Calculated properties

Calculations on monoclinic La3PSe2 [C2/m, monoclinic] with PET-OMat-S (machine-learned potential) yield a lowest zone-center optical phonon frequency (negative if imaginary) of 77.24 cm^-1.

Calculations on rhombohedral LaPdGaAl [R3m, rhombohedral] with DFT-PBEsol yield a lowest zone-center optical phonon frequency (negative if imaginary) of 91.99 cm^-1.

With DFT-PBEsol, we obtain for tetragonal Ni4Cu3Al [I4/mmm, tetragonal] a lowest zone-center optical phonon frequency (negative if imaginary) of 161.6 cm^-1.

Calculations on monoclinic La3GaSi [P2_1/m, monoclinic] with DFT-PBEsol yield a lowest zone-center optical phonon frequency (negative if imaginary) of -28.54 cm^-1.

With PET-MAD-S 1.6 (machine-learned potential), we obtain for orthorhombic BaZnSe2 [Pnma, orthorhombic] a lowest zone-center optical phonon frequency (negative if imaginary) of 34.96 cm^-1.

With PET-MAD-S 1.6 (machine-learned potential), we obtain for monoclinic W3Al8 [C2/m, monoclinic] a lowest zone-center optical phonon frequency (negative if imaginary) of 102.8 cm^-1.

With DFT-PBEsol, we obtain for trigonal MgZn2F6 [P-31m, trigonal] a lowest zone-center optical phonon frequency (negative if imaginary) of 80.05 cm^-1.

With DFT-PBEsol, we obtain for monoclinic ordered In0.5GaAl0.5Se3 [C2/c, monoclinic] a lowest zone-center optical phonon frequency (negative if imaginary) of -36.50 cm^-1.

Calculations on tetragonal In5N2P2Sb [I-4m2, tetragonal] with PET-OMAD-S (machine-learned potential) yield a lowest zone-center optical phonon frequency (negative if imaginary) of 35.54 cm^-1.

With DFT-PBEsol, we obtain for In2Ga2AlN5 [C2] a lowest zone-center optical phonon frequency (negative if imaginary) of 140.2 cm^-1.

Calculations on MgHf4Zr5 [P4/mmm] with DFT-PBEsol yield a lowest zone-center optical phonon frequency (negative if imaginary) of 32.95 cm^-1.

Calculations on monoclinic Au3Ag4Sn2 [C2/m, monoclinic] with DFT-PBEsol yield a lowest zone-center optical phonon frequency (negative if imaginary) of 45.55 cm^-1.

With DFT-PBEsol, we obtain for orthorhombic ordered Hf0.5Zr0.5N [Pmmn, orthorhombic] a lowest zone-center optical phonon frequency (negative if imaginary) of 121.5 cm^-1.

With rVV10, we obtain for monoclinic IrSnS4 [C2/m, monoclinic] a lowest zone-center optical phonon frequency (negative if imaginary) of 56.68 cm^-1.

With DFT-PBEsol, we obtain for monoclinic ordered Mg0.25Zn0.75Se0.25Te0.75 [Cm, monoclinic] a lowest zone-center optical phonon frequency (negative if imaginary) of 37.06 cm^-1.

Calculations on Ca4IrCu [C2/c] with PET-OMAD-S (machine-learned potential) yield a lowest zone-center optical phonon frequency (negative if imaginary) of 26.24 cm^-1.

Calculations on orthorhombic Pt3In2Sb [Cmcm, orthorhombic] with DFT-PBEsol yield a lowest zone-center optical phonon frequency (negative if imaginary) of 64.51 cm^-1.

Calculations on tetragonal V2PtSi2 [P4/mbm, tetragonal] with DFT-PBEsol yield a lowest zone-center optical phonon frequency (negative if imaginary) of 87.21 cm^-1.

Calculations on rhombohedral BaOsF6 [R-3m, rhombohedral] with SevenNet-l3i5+D3(BJ) (machine-learned potential) yield a lowest zone-center optical phonon frequency (negative if imaginary) of -52.54 cm^-1.

With PET-OMat-S (machine-learned potential), we obtain for Rh5Pt2 [I4/mmm] a lowest zone-center optical phonon frequency (negative if imaginary) of 61.92 cm^-1.

With DFT-PBEsol, we obtain for monoclinic Ti6C3N2 [C2/m, monoclinic] a lowest zone-center optical phonon frequency (negative if imaginary) of 265.1 cm^-1.

With MACE-MPA-0 (machine-learned potential), we obtain for WTiSi2 [Pmn21] (remark: doubtful: it relaxed to a cell whose proportions differ from the given one's by over 8%) a lowest zone-center optical phonon frequency (negative if imaginary) of 103.0 cm^-1.

With PET-OMAD-S (machine-learned potential), we obtain for tetragonal ordered Ta0.5Nb0.5C [I4_1/amd, tetragonal] a lowest zone-center optical phonon frequency (negative if imaginary) of 78.88 cm^-1.

With DFT-PBEsol, we obtain for tetragonal Ti4RhPd [P4/mmm, tetragonal] a lowest zone-center optical phonon frequency (negative if imaginary) of 104.5 cm^-1.